amorphous In-Ga oxide (In:Ga = 1:1), Ga atom (neighbours O at 1.84, 1.87 and 1.87 Å; H at 1.67 Å; nearest metal Ga at 2.98 Å; 1.67 Å from the defect) at an O vacancy holding one H (charge +1; as H on metal; the missing O was bonded to 3 Ga; nearest metals Ga at 1.7 Å, Ga at 2.0 Å, Ga at 2.3 Å, Ga at 3.3 Å and In at 3.5 Å)
functional: HSE06 ΔSCF on r2SCAN geometries
remark: not checked against measurements; a learned potential made the glass; without the cell's charged background, about 0.2 eV higher per unit of positive charge
core-level Ga 2p binding-energy shift (relative to its element's mean in the defect-free film): 0.22 eV

unsupported (010) nanosheet comprising 6 cationic layers of orthorhombic Pca21-HfO₂, polar axis c, bare
functional: LDA on r2SCAN+rVV10 geometries
remark: not checked against measurements; it may have no barrier to the lower form; only metastable
surface energy (mean of both faces): 2.1 J/m2
energy relative to the bulk monoclinic (P21/c) phase: 632.1 meV per cation
magnitude of the difference between its faces' vacuum levels: 0.00 eV

amorphous InGaZnO_x (In/Ga/Zn molar ratio 1/1/4), Zn atom (bonded to 4 O; 3.89 Å from the defect) at an O vacancy with one H 2.9 Å away (charge -1; as H on metal; the missing O was bonded to 4 Zn; the metals nearest to the vacant site are Zn at 1.1 Å, Zn at 1.6 Å, Zn at 2.2 Å, Zn at 3.2 Å and Zn at 3.3 Å)
functional: r2SCAN
remark: not checked against measurements; a learned potential made the glass; metals trap two of the electrons, and in HSE06 such forms are almost never as stable as charge +1; includes a lasting rearrangement of the glass; without the cell's charged background, about 0.2 eV higher per unit of positive charge; with the core hole its sign may differ
initial-state Zn 1s binding-energy shift (relative to its element's mean in the defect-free film): -0.08 eV
initial-state Zn 1s binding-energy shift (relative to the same atom without the defect): 0.04 eV

α-quartz SiO₂ (P3₂21, trigonal), interstitial H atom neighboring the O vacancy, net spin 0 μB at charge +1 and 1 μB at charge 0
functional: DD-r2SCAN
remark: one charge is never the lowest (negative U)
transition level above valence band (+1/0): 6.89 eV
transition level below conduction band (+1/0): 3.69 eV

Ti(NMe2)4 adsorbed on fluorinated bixbyite In2O3(111), with 3.4 bridging F per nm², coverage 0.56 per nm², intact
functional: HSE06-D3//r2SCAN+rVV10
remark: not checked against measurements; a bond of the surface opens
adsorption energy (negative if bound): -2.64 eV

amorphous InGaZnO_x (In/Ga/Zn molar ratio 2/3/1), O atom (bonded to 1 In and 2 Ga; 3.24 Å from the defect) at an O vacancy (charge 0; the missing O was bonded to 2 Ga and 1 Zn; nearest metals Ga at 1.6 Å, Ga at 1.7 Å, Zn at 2.7 Å, Ga at 3.4 Å and Zn at 3.5 Å)
functional: HSE06 on r2SCAN geometries
remark: such values missed their lab check; a learned potential made the glass
quadrupole coupling C_Q of ¹⁷O: 4.36 MHz

beta-Ga₂O₃ (C2/m, monoclinic), Be incorporated on the Ga sublattice neighboring Al incorporated on the Ga sublattice, charge -1, on the Ga site with 6 O at 1.94 to 2.07 Å and the Ga site with 4 O at 1.84 to 1.87 Å, atom: Be with 4 O at 1.64 to 1.84 Å, part of the defect
functional: r2SCAN ΔSCF
remark: such values missed their lab check, which had only other elements; functionals differ on Be's initial-state shifts
initial-state part of the Be 1s shift (relative to Be on Ga's site at charge -1): 0.02 eV
final-state (screening) part of the Be 1s shift (relative to Be on Ga's site at charge -1): 0.01 eV

orthorhombic YF₃ (Pnma, orthorhombic), interstitial P atom
functional: HSE06
distance from the P atom to its nearest neighbour, F (charge +5): 1.59 Å
distance from the P atom to its nearest neighbour, F (charge +3): 1.64 Å
distance from the P atom to its nearest neighbour, F (charge +1): 1.77 Å
distance from the P atom to its nearest neighbour, F (charge 0): 1.76 Å
distance from the P atom to its nearest neighbour, F (charge -1): 1.72 Å
distance from the P atom to its nearest neighbour, Y (charge -3): 2.73 Å

the reaction Si2H6* → 2 SiH3* on Si-terminated Mo3Si(110) precovered with 3.0 CO per nm², 1.35 nm² cell
functional: RPBE//rev-vdW-DF2
remark: not checked against measurements; an adsorbate has partly split
reaction energy (each species adsorbed separately): -0.75 eV

reaction Co(Me-amd)2* + O* → Co(Me-amd)* + CH3NC(CH3)(O)NCH3* on Co(0001), Me-amd: N,N'-dimethylacetamidinate
functional: optB88-vdW//rev-vdW-DF2
remark: the same calculation in rev-vdW-DF2 missed its lab check; the saddle has no imaginary mode on a rigid slab; the barrier may be too low, as DFT didn't follow the whole path; DFT didn't follow the whole path
activation barrier from the separately adsorbed reactants: 2.21 eV

reaction Ni(tmeda)Cl2* + Al(CH3)2* → Ni(tmeda)Cl* + Al(CH3)2Cl* on Ni(111), tmeda: tetramethylethylenediamine
functional: harmonic transition-state theory on rev-vdW-DF2
remark: this method missed its lab check on barriers; the path may rise further; only an estimate, as no saddle converged
log10 of the forward rate constant in s⁻¹ (200 °C, per site at unit coverages): 13.0
log10 of the forward rate constant in s⁻¹ (300 °C, per site at unit coverages): 13.1
log10 of the forward rate constant in s⁻¹ (400 °C, per site at unit coverages): 13.1

isolated V adatom on Ti(0001)
functional: transition-state theory on RPBE with PBEsol's prefactor
remark: the same calculation in r2SCAN+rVV10 missed its lab check on barriers; only a scale, as the barrier is under 3 kT
rate per path of hopping in the easiest direction (25 °C): 5.6e+11 s⁻¹
rate per path of hopping in the easiest direction (100 °C): 7.3e+11 s⁻¹
rate per path of hopping in the easiest direction (250 °C): 9.9e+11 s⁻¹
rate per path of hopping in the easiest direction (400 °C): 1.2e+12 s⁻¹

otherwise clean Ge(001)-2×1, reaction SiH2CH3* → SiH(CH3)* + H* (decomposition of an adsorbed fragment; the group's H moves to a surface Ge atom that is two bonds from its site, and its Si atom bonds to a surface Ge atom that is two bonds from its site) at the two atoms of one dimer (Ge-SiH2CH3 and Ge-H), 2.56 nm² cell
functional: rev-vdW-DF2//r2SCAN+rVV10
remark: not checked against measurements
reaction energy: 0.23 eV
reaction energy (to the product, at the best site found): -0.03 eV

bare Al(111), reaction SiH3* → SiH2* + H* (further dissociation; following SiH4 → SiH3* + H*; the grafted Si is bonded to one Al of the surface), 1.10 nm² cell
functional: r2SCAN+rVV10
remark: not checked against measurements; other bonds change too
reaction energy: 0.05 eV

otherwise H-covered Si(001)-2×1, band of the wag of GeH2 bonded to two Ge (mixed with the bend of SiH bonded to Ge and two Si; one mode per cell) at the reacting site after the step Ge2H6(g) → Ge2H5* + H* (at the two atoms of one dimer (bare Si and bare Ge)), 2.4 nm² cell
functional: r2SCAN+rVV10
remark: the product may have lower forms
harmonic wavenumber: 605 cm-1
harmonic wavenumber with D in place of H: 437 cm-1

theta-Al₂O₃, Hf incorporated on the Al sublattice neighboring Hf incorporated on the Al sublattice, in its lowest form at each charge
functional: r2SCAN
remark: not checked against measurements
relaxation volume (charge 0): 20.9 Å³
slope of the formation energy with tensile biaxial strain in the (001) plane (charge 0): -432 meV/%
slope of the formation energy with tensile strain under uniaxial stress along [100] (charge 0): -52 meV/%